First-principles data

We ran ωB97M-V/SMD//B3LYP-D4 on the intermediate in the aqueous oxidation of the Ge-Ge bond of GeH(OH)2-GeH3 (a cluster model of germanium) by ClO⁻ (3 further explicit waters, etchant at 1 mol/L, multistep oxidation; at this point: adduct) and found that its Ge–Ge(leaving group) Wiberg bond index is 0.91, its intrinsic atomic orbital partial charge on the central germanium atom is 1.02 e and its IAO charge on the leaving Ge is 0.23 e. When Ge on P's site in InAlP2 (P-4m2) is calculated with r2SCAN with HSE06 band edges (remark: such peaks were too low in GaN; this method missed its lab check on levels), the photoluminescence peak energy for radiative recombination of a conduction-band electron with the defect in charge state 0 is 1.29 eV. We ran r2SCAN on In substituting for Hf near the a-HfO2/a-In2O3 interface (0.4 Å into the amorphous HfO2 from interface 1, at a site bonded to 6 O) (remark: one site in one model; involves a charge at which the stack's own anions bond to each other; not converged with the cell's size; the same calculation in HSE06 missed its lab check) and found that its ε(+1/-1) − E_VBM, a-In2O3 is 0.66 eV. We ran RPBE on r2SCAN+rVV10 geometries on a shorted capacitor of wurtzite Al0.67Sc0.33N (0001) between Pt(111) electrodes (8 cation planes thick, ordered alloy with zigzag chains of the rarer cation, fcc Pt strained to fit the film, single domain, with In in place of all the outermost cations at its top interface) (remark: not checked against measurements; a band edge is near the Fermi level in r2SCAN+rVV10, so carriers may spill into the film; an interface reacted) and found that its ΦBn(P↑) − ΦBn(P↓), averaged over both interfaces is 0.37 eV. When an isolated slab with 6 metal-atom layers built from bulk P21/c Hf0.5Zr0.5O2 in the (111) orientation (Hf and Zr in alternate planes, bare, doped with 1 Ge for Hf per 49 Å² cell, dopants in the outermost cation layer) is calculated with r2SCAN+rVV10 (remark: not checked against measurements; includes a lasting rearrangement of the host), the dopant-induced mean bond-vector change of cation layer 1 (layers counted from the face near the dopants) is 0.55 Å, the dopant-induced mean bond-vector change of cation layer 2 (layers counted from the face near the dopants) is 0.12 Å, the dopant-induced mean bond-vector change of cation layer 3 (layers counted from the face near the dopants) is 0.05 Å, the dopant-induced mean bond-vector change of cation layer 4 (layers counted from the face near the dopants) is 0.02 Å, the dopant-induced mean bond-vector change of cation layer 5 (layers counted from the face near the dopants) is 0.01 Å and the dopant-induced mean bond-vector change of cation layer 6 (layers counted from the face near the dopants) is 0.00 Å. When structurally amorphous Ru36W54C10 (melt-quenched) is calculated with PBEsol (remark: a learned potential made the glass), the g(EF) is 0.71 states/(eV atom). When an ordered monolayer of the phosphonic acid C6H7O3P (R-PO(OH)2 → RPO3H* + ½ H2, R = phenyl) on unmodified copper (110) (4.46 molecules per nm², 2 per cell) is calculated with optB88-vdW on rev-vdW-DF2 geometries (remark: not checked against measurements; a thicker slab binds a little more weakly; a proton has passed between the heads, so the equation gives their average form), the energy of reaction per attached molecule starting from the unfunctionalised substrate and the gas (negative if downhill) is -2.40 eV. When the reactant complex of the gas-phase ligand exchange PtH2(CH3)Cp + BH3 → PtH3Cp + BH2CH3 (singlet) is calculated with ωB97X-D3(BJ), the scissile Pt–C bond distance is 2.06 Å, the bond order (Mayer) of the Pt–C bond broken on going from reactants to products is 0.92, the scissile B–H bond distance is 1.20 Å, the bond order (Mayer) of the B–H bond broken on going from reactants to products is 0.97, the distance between the Pt and H atoms that become bonded in the reaction is 2.86 Å and the bond order (Mayer) of the Pt–H bond formed on going from reactants to products is 0.00. When boron on the nitrogen site in c-BN (charge +3, spin 1/2, about C1 symmetry, nucleus: B with 2 N at 1.58 to 1.70 Å and 3 B at 1.67 to 1.87 Å, part of the defect and with the most spin) is calculated with r2SCAN on HSE06 geometries (remark: this charge is never the stable one; in a test radical the isotropic part was over 25% off the all-electron value), the a_iso(¹¹B) is 53.0 MHz and the A_dip(¹¹B) (A∥ = A_iso + 2A_dip) is 34.1 MHz. When the gas-phase dissociation Ge(hmds)(OH) → Ge(OH) + hmds (hmds: bis(trimethylsilyl)amido) is calculated with ωB97M-V//ωB97X-D3(BJ) (remark: not checked against measurements), the dissociation energy at 0 K is 3.91 eV. When the aqueous oxidation of the Si-H bond of Si(SiH3)3-H (a cluster model of silicon) by HO2⁻ (4 further explicit waters, etchant at 1 mol/L, multistep oxidation) is calculated with r2SCAN-D4/SMD//B3LYP-D4 (remark: this method missed its lab check), the reactant-complex free energy at 25 °C, referenced to the free reactants is 29.9 kJ mol⁻¹, the Gibbs energy of activation Δ‡G for TS1 measured from the isolated reactants (formation of the Si-O bond, 25 °C) is 38.6 kJ mol⁻¹, the G(adduct intermediate) − G(separated reactants) at 25 °C is 26.3 kJ mol⁻¹, the relative Gibbs energy of TS2 at 25 °C (forming H–O, breaking Si–H and O–O, separated reactants = 0) is 51.6 kJ mol⁻¹ and the ΔG of the product complex vs. separated reactants (25 °C) is -401.4 kJ mol⁻¹. We ran ωB97M-V/SMD//B3LYP-D4 with 12 explicit outer waters on [Mn(HSO4)(H2O)5]⁺(aq) (octahedral, sextet, ligand bound by 1 sulfuryl O, protonated at sulfuryl O; ligand, in any protonation state: sulfate) and found that its total IAO charge of the explicit outer hydration shell is 0.46 e. We ran r2SCAN+rVV10//rev-vdW-DF2 on atomic P adlayer on the Al/Cu-terminated θ-CuAl2(101) surface (1.41 nm² cell) (remark: not checked against measurements) and found that its E_form per adsorbate (mean, 0.7 nm⁻², reference states PH3(g), H2(g)) is -0.78 eV, its E_form per adsorbate (mean, 2.1 nm⁻², reference states PH3(g), H2(g)) is -0.99 eV and its E_form per adsorbate (mean, 4.3 nm⁻², reference states PH3(g), H2(g)) is -0.98 eV. We ran RPBE//rev-vdW-DF2 on the reaction Ti(NH2)(HI)I2* → Ti(NH2)I2* + HI* on N/Ti-terminated TiN(100) (remark: a bond is so stretched that an adsorbate may be little more than its pieces; no saddle was found on the path; the top lies below the separated reactants or products) and found that its energy of the highest point on the proposed path relative to the adsorbed reactant is -0.08 eV. We ran r2SCAN ΔSCF on r2SCAN+rVV10 geometries on an N atom (bonded to H, C and Si; donating an H bond to O; one of 2 alike) of intact adsorbed SiH2(NHtBu)2 on Ru(0001) with one hcp-bound O atom per four top-layer Ru atoms (2×2 periodicity) (coverage 0.57 per nm²) (remark: not checked against measurements; at best metastable, as a reacted form is lower) and found that its core-level N 1s binding-energy shift (relative to N bonded to H, C and Si in gaseous SiH2(NHtBu)2, after adding the adsorbate-free surface's work function) is -0.55 eV, its initial-state part of the N 1s shift (relative to N bonded to H, C and Si in gaseous SiH2(NHtBu)2, after adding the adsorbate-free surface's work function) is 1.40 eV and its final-state (screening) part of the N 1s shift (relative to N bonded to H, C and Si in gaseous SiH2(NHtBu)2, after adding the adsorbate-free surface's work function) is -1.95 eV. When the reaction RhCl(PF3)2* → RhCl(PF3)* + PF3* on Rh(100) is calculated with rev-vdW-DF2 (remark: this method missed its lab check; a bond is so stretched that an adsorbate may be little more than its pieces; it probably has a faster way to split), the activation energy from the adsorbed reactant is 0.05 eV. When Si_i migration in cubic BAs (F-43m) (path: the lowest for long-range travel, charge 0) is calculated with PBEsol (remark: a rival form or path lies close; not checked against measurements), the migration volume (positive if pressure raises the barrier) is -2.3 Å³, the strain derivative of the migration barrier for biaxial strain in the (001) plane (tensile positive), minimum over orientations is -28 meV/%, the biaxial strain sensitivity of the activation energy for migration, (001) plane, tension positive, signed maximum over orientations is 146 meV/%, the min. dE_m/dε over orientations (uniaxial stress ∥ [110], tensile ε > 0) is -80 meV/% and the (∂Em/∂ε)_max over orientations, uniaxial stress along [110], tension positive is 100 meV/%. We ran optB88-vdW//rev-vdW-DF2 on the transfer of one chlorine atom from ScCl3* to the surface, leaving ScCl2*, on Al3Sc(111) (Al/Sc-terminated, 3.4 preadsorbed CH3CH(CH2)CH3/nm²) (1.16 nm² cell) (remark: the same calculation in rev-vdW-DF2 missed its lab check on clean surfaces' barriers; the layer rearranges into a higher form than its reference, and a lower one may exist; the saddle has no imaginary mode on a rigid slab) and found that its activation energy from the adsorbed reactant is 0.48 eV. When a-In-Sn-Zn-O (In:Sn:Zn = 4:1:1) containing an H_i defect (mean over sites) is calculated with r2SCAN (remark: a learned potential made the glass; not checked against measurements; the RPA puts such levels lower in energy), the (+1/-1) CTL below the CBM (hydridic H only at charge -1) is -1.49 eV. When a random atom in amorphous indium zinc oxide with an atomic In:Zn ratio of 1:5 (defect-free) is calculated with LAK ΔSCF on r2SCAN geometries (remark: not checked against measurements; a learned potential made the glass), the chemical shift of the O 1s binding energy with respect to its average in the defect-free film, averaged over the 20 O atoms bound to 1 In and 3 Zn is -0.02 eV, the O 1s BE shift vs. the defect-free film's O mean (average of the 16 sites with 4 Zn as bonded neighbors) is 0.00 eV, the mean Zn 2p core-level binding-energy shift over 12 sites (relative to the Zn mean in the defect-free film) is -0.01 eV, the Zn 2p chemical shift with respect to the average Zn 2p binding energy in the defect-free film, lowest of 12 sites is -0.24 eV, the shift in Zn 2p core-electron binding energy (ΔCEBE) from the Zn average of the film without defects, maximum of 12 sites is 0.27 eV and the Zn 2p binding energy shift scatter (1σ, 12 sites) is 0.17 eV. We ran rev-vdW-DF2 on the band of the Si-H stretch of SiH bonded to three Si (the lower in wavenumber of 2 such; one mode per cell) at the reacting site after the step Si-H* + Mo(NtBu)2(NMe2)2 → Si-Mo(NtBu)2(NMe2)* + HNMe2 on H-terminated Si(100)-(2×1) (one H per dimer atom) (1.2 nm² cell) (remark: the product may have lower forms) and found that its vibrational frequency in the harmonic approximation is 2062 cm-1. We ran harmonic transition-state theory on r2SCAN+rVV10//rev-vdW-DF2 on the reaction TiCp2* → Ti(cyclo[CCHCHCHCH])(Cp)* + H* on Si-terminated TiSi(210) (axes b < c < a) (remark: the same calculation in rev-vdW-DF2 missed its lab check on barriers; the surface itself rearranges) and found that its log10 of the forward rate constant in s⁻¹ at 200 °C is 9.4, its log10 of the forward rate constant in s⁻¹ at 300 °C is 10.3 and its log10 of the forward rate constant in s⁻¹ at 400 °C is 10.9. When InAlP2:Zn (P-4m2, 12.5% of Al sites, [Zn] = 1.4×10²¹ cm⁻³) (ordered alloy, periodic array of neutral dopants, at the undoped r2SCAN lattice, no spin-orbit coupling) is calculated with LAK on r2SCAN geometries (remark: not checked against measurements), the εv − εF is 0.238 eV and the depth of the Fermi level below the CBM is 2.548 eV. When a Zn atom (bonded to 4 O; 3.35 Å from the defect) at an O vacancy holding one H (charge -1; as H on metal; the missing O was bonded to 1 In and 2 Zn; nearest metals Zn at 1.7 Å, Zn at 1.9 Å, In at 2.1 Å, Zn at 3.3 Å and Zn at 3.5 Å) in amorphous indium zinc oxide with an atomic In:Zn ratio of 1:1 is calculated with HSE06 on r2SCAN geometries (remark: such values missed their lab check; a learned potential made the glass; it may ionize in a larger cell; metals trap two of the electrons, and in HSE06 such forms are almost never as stable as charge +1), the C_Q(⁶⁷Zn) is 26.5 MHz. When wurtzite ZnO doped with Y (12.5% of cation sites), charge-compensated by cation vacancies (6.25% of cation sites) (stress-free, one quasi-random Zn39Y6O48 cell) is calculated with HSE06 (remark: not checked against measurements), the longitudinal acoustic velocity along c (open circuit) is 6.07 km/s. We ran r2SCAN+rVV10 on the band of the O-H stretch of weakly hydrogen-bonded OH bonded to Si (the higher in wavenumber of 2 such; 2 modes per cell) at the reacting site before the step O-SiMe3* + SiCl4 → O-SiCl3* + SiMe3Cl (earlier: SiMe3(NMe2) binds at O-H and loses NMe2 as HNMe2) on (101)-oriented alpha-cristobalite SiO2 with 4.9 Q3 Si-OH surface sites per nm² (1.6 nm² cell) (remark: such values missed their lab check in r2SCAN+rVV10) and found that its intensity-weighted ⟨ν̃_harm⟩ is 3751 cm-1 and its harmonic frequency ω of the deuterated analog (D for H) is 2732 cm-1. When chromium substituting for aluminum in corundum (Al2O3) (charge +1, spin 1, about C1 symmetry, nucleus: O with 1 Cr at 1.84 Å and 3 Al at 1.89 to 2.04 Å, 1.84 Å from the atom with the most spin) is calculated with DD-PBE0 on HSE06 geometries, the a_iso(¹⁷O) is 3.30 MHz, the uniaxial hyperfine constant b of the oxygen-17 nucleus (A∥ = a + 2b) is -3.31 MHz, the eQV_zz/h at the ¹⁷O nucleus is -2.89 MHz and the N↑ − N↓ in the atom's Voronoi cell is 0.003 electrons. We ran G0W0@ωB97X-D3(BJ)//ωB97X-D3(BJ) on gaseous WHF2 (name: difluorohydridotungsten) (remark: not checked against measurements; a ground state's spin is unsure) and found that its binding energy of occupied level 7 counted down from the HOMO, degenerate levels counted once is 15.6 eV, its binding energy of occupied level 8 counted down from the HOMO, degenerate levels counted once is 16.1 eV, its binding energy of occupied level 9 counted down from the HOMO, degenerate levels counted once is 16.7 eV and its binding energy of occupied level 10 counted down from the HOMO, degenerate levels counted once is 36.2 eV. We ran ωB97X-D3(BJ) on the reactant complex of the gas-phase oxidative addition Pt(CH3)2(cod) + HF → PtH(CH3)2(cod)F (singlet; cod: 1,5-cyclooctadiene) and found that its entropy difference ΔS vs. free reactants (298 K, 1 bar) is -117.6 J/(mol K) and its Hirshfeld charge of the first reactant fragment is 0.10 e. When Al(CH3)2I on the (001) face of Al/Cu-terminated η2-CuAl in the b < c < a setting is calculated with RPBE//rev-vdW-DF2 (remark: the same calculation in rev-vdW-DF2 missed its lab check on binding energies), the harmonic free energy of adsorption at 10 Pa and 200 °C is 0.65 eV, the harmonic free energy of adsorption at 10 Pa and 300 °C is 0.94 eV and the harmonic free energy of adsorption at 10 Pa and 400 °C is 1.22 eV. When the O atom (of those within 4 Å) whose 1s level changes most at an O vacancy (charge +2) in amorphous indium gallium oxide with an atomic In:Ga ratio of 2:1 is calculated with r2SCAN with half a core hole (remark: such values missed their lab check; a learned potential made the glass; some sites aren't minima in HSE06; some sites include a lasting rearrangement of the glass), the O K-edge onset shift relative to the same atom without the defect, averaged over 35 sites is -0.12 eV, the shift of the O K-edge absorption threshold with respect to the same atom in the absence of the defect, minimum across 35 sites is -1.15 eV, the displacement of the oxygen K-edge absorption threshold energy from the same atom's defect-free value, maximum over 35 sites is 1.11 eV, the variability (1 SD) of the O K-edge absorption threshold shift across 35 sites is 0.47 eV, the site-averaged O K-edge onset shift ΔE_onset for O bonded to 2 In and 1 Ga (11 sites, relative to the same atom in the defect-free cell) is -0.27 eV and the site-averaged O K-edge onset shift ΔE_onset for O bonded to 2 In and 2 Ga (7 sites, relative to the same atom in the defect-free cell) is -0.07 eV. We ran RPBE on BeO (P6_3mc) (wurtzite structure, in shear on (0001) along [1-100], other stresses relaxed) (remark: not checked against measurements) and found that its critical engineering shear strain at the stress peak is 29.8 %.